DFT results

InGaZnO$_4$ (amorphous, low density, 4.75 g/cm³), O atom (bonded to 1 Ga and 2 Zn; 3.96 Å from the defect) at interstitial H (charge -1; as H on metal; nearest metals Zn at 1.6 Å, Zn at 1.7 Å, Ga at 3.7 Å, In at 3.8 Å and Zn at 3.9 Å) by r²SCAN (remark: such values missed their lab check; a learned potential made the glass; usually not the lowest form at this charge; includes a lasting rearrangement of the glass) => quadrupole coupling C_Q of ¹⁷O 5.83 MHz, field-gradient asymmetry η 0.30
In-Ga-Zn oxide (amorphous, 1:3:2 metal atomic ratio), O atom (bonded to 1 In and 2 Ga; 3.38 Å from the defect) at interstitial H (charge +1; as a hydroxyl; nearest metals Zn at 2.4 Å, In at 2.5 Å, In at 2.8 Å, Ga at 2.9 Å and Zn at 2.9 Å) by LAK on r2SCAN geometries (remark: such values missed their lab check; a learned potential made the glass) => quadrupole coupling C_Q of ¹⁷O -2.74 MHz
amorphous In-Ga-Zn oxide (In:Ga:Zn = 10:1:1), O atom (bonded to 2 In and 1 Zn at 1.94 to 2.07 Å), defect-free, quenched sample 3 by LAK on r2SCAN geometries (remark: such values missed their lab check; a learned potential made the glass; the sign means little, as η is near 1) => quadrupole coupling C_Q of ¹⁷O -3.33 MHz
indium zinc oxide (amorphous, 1 In per 1 Zn), O atom (bonded to 4 In; 3.58 Å from the defect) at an O vacancy holding one H (charge -1; as H on metal; the missing O was bonded to 4 In; nearest metals In at 1.9 Å, In at 2.1 Å, In at 2.3 Å, In at 2.6 Å and Zn at 3.1 Å) by LAK on r2SCAN geometries (remark: such values missed their lab check; a learned potential made the glass; it may ionize in a larger cell; metals trap two of the electrons, and in HSE06 such forms are almost never as stable as charge +1) => quadrupole coupling C_Q of ¹⁷O 3.04 MHz
a-Ga$_2$O$_3$, O atom (neighbours Ga at 1.90 Å (which has 4 O), Ga at 1.93 Å (4 O), Ga at 1.99 Å (4 O); 2.31 Å from the defect) at an O vacancy holding one H (charge +1; as H on metal; the missing O was bonded to 3 Ga; nearest metals Ga at 1.7 Å, Ga at 2.0 Å, Ga at 2.0 Å, Ga at 2.9 Å and Ga at 3.1 Å) by LAK on r2SCAN geometries (remark: such values missed their lab check; a learned potential made the glass; the sign means little, as η is near 1) => quadrupole coupling C_Q of ¹⁷O 4.08 MHz, field-gradient asymmetry η 0.98
amorphous Ga-Zn oxide (Ga:Zn = 2:1), O atom (bonded to 2 Ga; 2.82 Å from the defect) at an O vacancy (charge +2; the missing O was bonded to 3 Ga; nearest metals Ga at 2.4 Å, Ga at 2.5 Å, Ga at 2.6 Å, Ga at 2.8 Å and Zn at 3.0 Å) by LAK on r2SCAN geometries (remark: such values missed their lab check; a learned potential made the glass; includes a lasting rearrangement of the glass) => quadrupole coupling C_Q of ¹⁷O -4.88 MHz
In-Ga-Zn oxide (amorphous, 5:1:3 metal atomic ratio), O atom (bonded to 4 In; 2.93 Å from the defect) at an O vacancy (charge 0; the missing O was bonded to 2 In, 1 Ga and 1 Zn; nearest metals Ga at 1.7 Å, Zn at 1.7 Å, In at 2.5 Å, In at 3.0 Å and Ga at 3.5 Å) by HSE06 on r2SCAN geometries (remark: such values missed their lab check; a learned potential made the glass) => quadrupole coupling C_Q of ¹⁷O 2.08 MHz
gallium zinc oxide (amorphous, 1 Ga per 5 Zn), O atom (bonded to 4 Zn at 1.95 to 2.08 Å), defect-free, melt-quenched sample 2 by HSE06 on r2SCAN geometries (remark: such values missed their lab check; a learned potential made the glass; the sign means little, as η is near 1) => quadrupole coupling C_Q of ¹⁷O 2.81 MHz
In-Ga-Zn oxide (amorphous, 1:1:4 metal atomic ratio), O atom (bonded to 1 Ga and 3 Zn; 2.76 Å from the defect) at interstitial H (charge -1; as H on metal; nearest metals Zn at 1.7 Å, Zn at 1.8 Å, Zn at 2.4 Å, Zn at 2.6 Å and Zn at 2.6 Å) by HSE06 on r2SCAN geometries (remark: such values missed their lab check; a learned potential made the glass; usually not the lowest form at this charge) => quadrupole coupling C_Q of ¹⁷O 2.46 MHz
indium gallium oxide (amorphous, 2 In per 1 Ga), O atom (bonded to 4 In; 3.39 Å from the defect) at an O vacancy (charge 0; the missing O was bonded to 2 In and 1 Ga; nearest metals In at 1.7 Å, In at 1.7 Å, Ga at 2.6 Å, Ga at 3.1 Å and Ga at 3.3 Å) by HSE06 on r2SCAN geometries (remark: such values missed their lab check; a learned potential made the glass; it may ionize in a larger cell) => quadrupole coupling C_Q of ¹⁷O 2.22 MHz
In-Ga-Zn oxide (amorphous, 3:2:1 metal atomic ratio), O atom (bonded to 2 Ga and 1 Zn; 2.49 Å from the defect) at an O vacancy holding two H (charge 0; as two H on metals; the missing O was bonded to 2 In, 1 Ga and 1 Zn; nearest metals Zn at 1.9 Å, Ga at 2.1 Å, In at 2.5 Å, In at 3.1 Å and In at 3.6 Å) by LAK on r2SCAN geometries (remark: such values missed their lab check; a learned potential made the glass) => quadrupole coupling C_Q of ¹⁷O 3.62 MHz
In-Ga-Zn oxide (amorphous, 1:3:6 metal atomic ratio), O atom (bonded to 1 In, 1 Ga and 1 Zn; 3.53 Å from the defect) at an O vacancy holding one H (charge +1; as H on metal; the missing O was bonded to 1 In, 1 Ga and 1 Zn; nearest metals Ga at 2.0 Å, Zn at 2.3 Å, In at 2.7 Å, Zn at 3.3 Å and Zn at 3.5 Å) by r²SCAN (remark: such values missed their lab check; a learned potential made the glass; includes a lasting rearrangement of the glass) => quadrupole coupling C_Q of ¹⁷O 5.19 MHz, field-gradient asymmetry η 0.43
amorphous In-Zn oxide (In:Zn = 1:2), O atom (bonded to 2 In and 2 Zn; 2.87 Å from the defect) at an O vacancy holding one H (charge +1; as H on metal; the missing O was bonded to 1 In and 2 Zn; nearest metals Zn at 1.9 Å, In at 2.0 Å, Zn at 2.0 Å, In at 3.2 Å and Zn at 3.3 Å) by r²SCAN (remark: such values missed their lab check; a learned potential made the glass; the sign means little, as η is near 1) => quadrupole coupling C_Q of ¹⁷O -3.34 MHz, field-gradient asymmetry η 0.94
In-Ga-Zn oxide (amorphous, 1:2:1 metal atomic ratio), O atom (bonded to 1 Ga and 2 Zn; 3.62 Å from the defect) at an O vacancy (charge +2; the missing O was bonded to 1 In, 2 Ga and 1 Zn; nearest metals Ga at 2.4 Å, Zn at 2.5 Å, In at 2.5 Å, Ga at 2.8 Å and Ga at 3.6 Å) by LAK on r2SCAN geometries (remark: such values missed their lab check; a learned potential made the glass) => quadrupole coupling C_Q of ¹⁷O 5.29 MHz
indium gallium oxide (amorphous, 1 In per 5 Ga), O atom (neighbours Ga at 1.87 Å (which has 4 O), Ga at 2.01 Å (5 O), Ga at 2.09 Å (5 O), In at 2.34 Å (6 O); 2.43 Å from the defect) at interstitial H (charge -1; as H on metal; nearest metals Ga at 1.7 Å, In at 2.3 Å, Ga at 2.5 Å, In at 2.8 Å and In at 3.1 Å) by LAK on r2SCAN geometries (remark: such values missed their lab check; a learned potential made the glass; usually not the lowest form at this charge) => quadrupole coupling C_Q of ¹⁷O -2.18 MHz, field-gradient asymmetry η 0.20
In-Ga-Zn oxide (amorphous, 4:2:3 metal atomic ratio), O atom (bonded to 2 In and 2 Ga; 2.86 Å from the defect) at an O vacancy holding two H (charge 0; as two H on metals; the missing O was bonded to 3 In and 1 Zn; nearest metals Zn at 2.1 Å, In at 2.2 Å, In at 2.3 Å, In at 2.5 Å and Zn at 3.1 Å) by HSE06 on r2SCAN geometries (remark: such values missed their lab check; a learned potential made the glass) => quadrupole coupling C_Q of ¹⁷O 1.85 MHz
amorphous Ga-Zn oxide (Ga:Zn = 1:2), O atom (bonded to 1 Ga and 3 Zn; 2.89 Å from the defect) at an O vacancy holding one H (charge +1; as H on metal; the missing O was bonded to 4 Zn; nearest metals Zn at 1.8 Å, Zn at 2.0 Å, Zn at 2.5 Å, Zn at 3.0 Å and Ga at 3.0 Å) by LAK on r2SCAN geometries (remark: such values missed their lab check; a learned potential made the glass) => quadrupole coupling C_Q of ¹⁷O 1.89 MHz
In-Ga-Zn oxide (amorphous, 3:1:2 metal atomic ratio), O atom (bonded to 2 In and 1 Ga; 3.30 Å from the defect) at interstitial H (charge -1; as H on metal; nearest metals In at 1.7 Å, Ga at 1.9 Å, Zn at 2.9 Å, Ga at 3.0 Å and Ga at 3.2 Å) by r²SCAN (remark: such values missed their lab check; a learned potential made the glass; usually not the lowest form at this charge) => quadrupole coupling C_Q of ¹⁷O 5.64 MHz, field-gradient asymmetry η 0.59
In-Ga-Zn oxide (amorphous, 5:1:6 metal atomic ratio), O atom (bonded to 1 In and 3 Zn; 3.46 Å from the defect) at an O vacancy holding two H (charge 0; as two H on metals; the missing O was bonded to 2 In and 1 Ga; nearest metals Ga at 1.8 Å, In at 2.1 Å, Zn at 3.0 Å, In at 3.2 Å and Zn at 3.4 Å) by HSE06 on r2SCAN geometries (remark: such values missed their lab check; a learned potential made the glass; includes a lasting rearrangement of the glass) => quadrupole coupling C_Q of ¹⁷O 1.94 MHz
a-In$_2$O$_3$, O atom (bonded to 3 In; 2.02 Å from the defect) at an O vacancy holding two H (charge +2; as one H on metal and a hydroxyl; the missing O was bonded to 4 In; nearest metals In at 2.0 Å, In at 2.1 Å, In at 2.7 Å, In at 2.8 Å and In at 3.8 Å) by r²SCAN (remark: such values missed their lab check; a learned potential made the glass) => quadrupole coupling C_Q of ¹⁷O 4.83 MHz, field-gradient asymmetry η 0.68
amorphous In-Zn oxide (In:Zn = 1:3), O atom (bonded to 2 In and 2 Zn; 2.90 Å from the defect) at an O vacancy holding one H (charge -1; as H on metal; the missing O was bonded to 1 In and 3 Zn; nearest metals Zn at 1.9 Å, Zn at 2.0 Å, Zn at 2.1 Å, In at 2.1 Å and Zn at 3.0 Å) by r²SCAN (remark: such values missed their lab check; a learned potential made the glass; it may ionize in a larger cell; metals trap two of the electrons, and in HSE06 such forms are almost never as stable as charge +1) => quadrupole coupling C_Q of ¹⁷O -2.64 MHz, field-gradient asymmetry η 0.79
amorphous In-Ga-Zn oxide (In:Ga:Zn = 2:1:1), O atom (bonded to 3 In and 1 Ga; 2.43 Å from the defect) at an O vacancy (charge +2; the missing O was bonded to 2 In and 1 Ga; nearest metals In at 2.3 Å, Ga at 2.4 Å, In at 2.4 Å, In at 2.7 Å and Ga at 3.5 Å) by r²SCAN (remark: such values missed their lab check; a learned potential made the glass; includes a lasting rearrangement of the glass) => quadrupole coupling C_Q of ¹⁷O 3.73 MHz, field-gradient asymmetry η 0.85
indium gallium oxide (amorphous, 3 In per 1 Ga), O atom (bonded to 3 In; 2.81 Å from the defect) at interstitial H (charge +1; as a hydroxyl; nearest metals In at 2.5 Å, In at 2.7 Å, In at 2.7 Å, In at 2.9 Å and In at 3.0 Å) by r²SCAN (remark: such values missed their lab check; a learned potential made the glass; includes a lasting rearrangement of the glass; the sign means little, as η is near 1) => quadrupole coupling C_Q of ¹⁷O -4.06 MHz, field-gradient asymmetry η 0.98
indium gallium oxide (amorphous, 1 In per 1 Ga), O atom (bonded to 4 In; 2.84 Å from the defect) at an O vacancy holding two H (charge 0; as two H on metals; the missing O was bonded to 1 In and 2 Ga; nearest metals Ga at 1.8 Å, In at 2.1 Å, Ga at 2.9 Å, Ga at 3.0 Å and Ga at 3.3 Å) by LAK on r2SCAN geometries (remark: such values missed their lab check; a learned potential made the glass; includes a lasting rearrangement of the glass) => quadrupole coupling C_Q of ¹⁷O 1.71 MHz
In-Ga-Zn oxide (amorphous, 2:2:1 metal atomic ratio), O atom (bonded to 1 In and 2 Ga; 3.79 Å from the defect) at interstitial H (charge +1; as a hydroxyl; nearest metals Ga at 2.4 Å, In at 2.5 Å, Ga at 2.7 Å, Ga at 2.8 Å and In at 3.2 Å) by LAK on r2SCAN geometries (remark: such values missed their lab check; a learned potential made the glass) => quadrupole coupling C_Q of ¹⁷O 4.92 MHz
amorphous In-Ga oxide (In:Ga = 1:2), O atom (bonded to 1 In and 2 Ga; 2.34 Å from the defect) at interstitial H (charge -1; as H on metal; nearest metals In at 1.8 Å, Ga at 1.9 Å, Ga at 3.2 Å, In at 3.3 Å and Ga at 3.7 Å) by HSE06 on r2SCAN geometries (remark: such values missed their lab check; a learned potential made the glass; usually not the lowest form at this charge; the sign means little, as η is near 1) => quadrupole coupling C_Q of ¹⁷O 5.03 MHz